First-principles data

When the reaction Ir(MeCp)(cod)* → Ir(MeCp)* + cod* on Ir(211) precovered with 5.5 H per nm² (1.82 nm² cell, cod: 1,5-cyclooctadiene) is calculated with rev-vdW-DF2 (remark: this method missed its lab check on clean surfaces' barriers; the barrier may be far too high, as the path may not begin at the reactant's lowest pose; a lower path may have been missed; any barrier to entering the layer is left out), the transition-state level on the energy profile, with the gas-phase reactant as zero is -2.24 eV. When the reaction MoCp2Cl2* → MoCp2Cl* + Cl* on Mo(110) precovered with 1.7 (Cp) per nm² (1.75 nm² cell) is calculated with rev-vdW-DF2 (remark: this method missed its lab check on clean surfaces' barriers; the path may rise further; any barrier to entering the layer is left out; only an estimate, as no saddle converged; further bonds break past the saddle), the transition-state level on the energy profile, with the gas-phase reactant as zero is -2.14 eV. When SiH<sub>2</sub>I<sub>2</sub>* dissociation into SiH<sub>2</sub>I* and I* on Si-terminated NbSi<sub>2</sub>(10-12) with 9.1 preadsorbed Cl atoms per nm² (1.53 nm² cell) is calculated with RPBE//rev-vdW-DF2 (remark: the layer has a lower arrangement that the search missed; the surface itself rearranges; counts from the reactant's rearranged layer; the top may be too high, as its layer is in a higher form than the reactant's; the search may have missed a lower arrangement of the layer; may include a further rebuilding of the surface), the transition-state level on the energy profile, with the gas-phase reactant as zero is 4.31 eV. When the reaction Ru(C6H6)(chd)* → Ru(cyclo[CCHCHCHCHCH])(chd)* + H* on Al-terminated RuAl(100) precovered with 22.3 Ru per nm² (1.61 nm² cell, chd: 1,3-cyclohexadiene) is calculated with r²SCAN+rVV10//rev-vdW-DF2 (remark: the same calculation in rev-vdW-DF2 missed its lab check on clean surfaces' barriers; the barrier may be far too high, as the path may not begin at the reactant's lowest pose; the program warned about an electronic state; the search may have missed a lower arrangement of the layer; a lower path, on which other bonds change too, may exist; the barrier may be too low, as DFT didn't follow the whole path), the transition-state level on the energy profile, with the gas-phase reactant as zero is -5.49 eV. We ran RPBE//rev-vdW-DF2 on the decomposition of CH<sub>3</sub>OH* to CH<sub>3</sub>O* + H* over Rh(211) in the presence of coadsorbed cyclopentadienyl (Cp) at 1.7 nm⁻² (1.78 nm² cell) (remark: the search may have missed a lower arrangement of the layer; any barrier to entering the layer is left out) and found that its transition-state level on the energy profile, with the gas-phase reactant as zero is 0.71 eV. When the reaction SiCl4* → SiCl3* + Cl* on Si-terminated tetragonal WSi2(112) precovered with 6.4 Br per nm² (1.24 nm² cell) is calculated with r²SCAN+rVV10//rev-vdW-DF2 (remark: the same calculation in rev-vdW-DF2 missed its lab check on clean surfaces' barriers; the layer has a lower arrangement that the search missed; the surface itself rearranges; counts from the reactant's rearranged layer; the top may be too high, as its layer is in a higher form than the reactant's), the transition-state level on the energy profile, with the gas-phase reactant as zero is 1.63 eV. We ran r²SCAN+rVV10//rev-vdW-DF2 on the reaction Ru(CH2CHCH2)2(cod)* → Ru(CH2CHCH2)(CH2CHCH)(cod)* + H* on Ru(0001) precovered with 7.5 CO per nm² (1.59 nm² cell, cod: 1,5-cyclooctadiene) (remark: the same calculation in rev-vdW-DF2 missed its lab check on clean surfaces' barriers; any barrier to entering the layer is left out) and found that its transition-state level on the energy profile, with the gas-phase reactant as zero is -1.44 eV. When SiH<sub>3</sub>CH<sub>3</sub>* dissociation into SiH<sub>2</sub>CH<sub>3</sub>* and H* on Si-terminated TaSi<sub>2</sub>(10-12) with 7.9 preadsorbed Br atoms per nm² (1.53 nm² cell) is calculated with optB88-vdW//rev-vdW-DF2 (remark: the same calculation in rev-vdW-DF2 missed its lab check on clean surfaces' barriers; the layer has a lower arrangement that the search missed; the surface itself rearranges; the layer rearranges into a higher form than its reference, and a lower one may exist; may include a further rebuilding of the surface; only an estimate, as no saddle converged), the transition-state level on the energy profile, with the gas-phase reactant as zero is 0.95 eV and the transition-state destabilization relative to the clean surface, both energies referenced to the gas (positive = less stable) is 1.54 eV. We ran r²SCAN+rVV10//rev-vdW-DF2 on the reaction Al(CH3)2Cl* → Al(CH3)2* + Cl* on Al/Ir-terminated IrAl(110) precovered with 9.8 F per nm² (1.02 nm² cell) (remark: the same calculation in rev-vdW-DF2 missed its lab check on clean surfaces' barriers; the layer has a lower arrangement that the search missed; the saddle has no imaginary mode on a rigid slab; the surface itself rearranges; the layer rearranges into a higher form than its reference, and a lower one may exist; the search may have missed a lower arrangement of the layer; may include a further rebuilding of the surface) and found that its transition-state level on the energy profile, with the gas-phase reactant as zero is -2.98 eV. We ran r²SCAN+rVV10//rev-vdW-DF2 on SiHCl<sub>3</sub>* dissociation into SiCl<sub>3</sub>* and H* on the Si-terminated (112) surface of tetragonal MoSi<sub>2</sub> with 6.5 preadsorbed Br atoms per nm² (1.24 nm² cell) (remark: the same calculation in rev-vdW-DF2 missed its lab check on clean surfaces' barriers; the layer has a lower arrangement that the search missed; the surface itself rearranges; counts from the reactant's rearranged layer; the top may be too high, as its layer is in a higher form than the reactant's) and found that its transition-state level on the energy profile, with the gas-phase reactant as zero is 1.17 eV. We ran optB88-vdW//rev-vdW-DF2 on dissociation of adsorbed HI into adsorbed H and I on Si-terminated Mo<sub>3</sub>Si(110) precovered with 6.7 I per nm² (1.35 nm² cell) (remark: the same calculation in rev-vdW-DF2 missed its lab check on clean surfaces' barriers; any barrier to entering the layer is left out) and found that its transition-state level on the energy profile, with the gas-phase reactant as zero is 0.11 eV. When the reaction NiCp2* → Ni(cyclo[CCHCHCHCH])(Cp)* + H* on Ni/Si-terminated NiSi(111) precovered with 7.8 Ni per nm² (1.54 nm² cell) is calculated with optB88-vdW//rev-vdW-DF2 (remark: the same calculation in rev-vdW-DF2 missed its lab check on clean surfaces' barriers; the barrier may be far too high, as the path may not begin at the reactant's lowest pose), the transition-state level on the energy profile, with the gas-phase reactant as zero is -1.94 eV. We ran RPBE//rev-vdW-DF2 on the dissociation of adsorbed Si<sub>3</sub>H<sub>8</sub> into adsorbed SiH<sub>3</sub>SiH<sub>2</sub>SiH<sub>2</sub> and adsorbed H on the Si-terminated (011) surface of PtSi (b < a < c setting) precovered with 15.8 Si per nm² (1.58 nm² cell) (remark: the search may have missed a lower arrangement of the layer) and found that its transition-state level on the energy profile, with the gas-phase reactant as zero is 1.06 eV. When the decomposition of SiHCl<sub>3</sub>* to SiHCl<sub>2</sub>* + Cl* on the Co/Si termination of CoSi(100) in the presence of preadsorbed cobalt (20.5 atoms/nm²) (1.17 nm² cell) is calculated with r²SCAN+rVV10//rev-vdW-DF2 (remark: the same calculation in rev-vdW-DF2 missed its lab check on clean surfaces' barriers; the energy of spin polarization is rev-vdW-DF2's; the slab's lower magnetic state isn't used; further bonds break past the saddle), the transition-state level on the energy profile, with the gas-phase reactant as zero is -0.83 eV. When the reaction Ti(N(CH3)2)2Cl2* → Ti(N(CH3)2)2Cl* + Cl* on Al-terminated γ-TiAl(110) precovered with 6.6 H per nm² (1.37 nm² cell) is calculated with rev-vdW-DF2 (remark: this method missed its lab check on clean surfaces' barriers; counts from the reactant's rearranged layer), the transition-state level on the energy profile, with the gas-phase reactant as zero is -2.04 eV and the transition-state destabilization relative to the clean surface, both energies referenced to the gas (positive = less stable) is -0.28 eV. We ran RPBE//rev-vdW-DF2 on the reaction SiCl3N(CH3)2* → N(CH3)2* + SiCl3* on Co/Si-terminated CoSi2(110) (remark: DFT didn't follow the whole path) and found that its transition-state level on the energy profile, with the gas-phase reactant as zero is 1.33 eV.